Simulation summary

Cd₃Ga₂ in P3̄m1, trigonal
functional: HISS+SOC
calculated band gap: 0.00 eV